Calculated properties

DFT (PBEsol) gives LuSeCl (F-43m) a bulk modulus of 69 GPa.